Calculated properties

| Crystal | Case | Theory | Remark | E_f(In_Ni) vs. InH3(g) − 3/2 H2(g) and FM solid Ni [eV] |
|---|---|---|---|---|
| In_Ni in NiSi(111) (Ni/Si-terminated, site depth 0.5 Å) | shortest axis b, longest axis c | rev-vdW-DF2 | this method missed its lab check on pure metals; a host atom moved far off its site | -1.49 |